DFT-LDA gives ZnIn2GeO6 [P-6m2] an energy of formation of -1.68 eV per atom.
MS-PBEl predicts that BaSr2MgTe4 [P2/m] has an energy of formation of -1.52 eV per atom.
rev-vdW-DF2 gives SnMo3Se2Te6 [P3m1] an energy of formation of -0.23 eV per atom.
PET-OMAD-S (machine-learned potential) gives CdHg4Se5 [I-4] an energy of formation of -0.27 eV per atom.
r2SCAN meta-GGA gives NaIn3 [Pm-3m] an energy of formation of -0.16 eV per atom.
DFT (PBEsol) predicts that HfSiC2 [P6_3mc] has an energy of formation of -0.03 eV per atom.
r2SCAN meta-GGA predicts that Mg4Ir4Ga2SiGe [I4mm] has an energy of formation of -0.54 eV per atom.
DFT (PBEsol) predicts that NbWNi2Rh2 [Imm2] has an energy of formation of -0.09 eV per atom.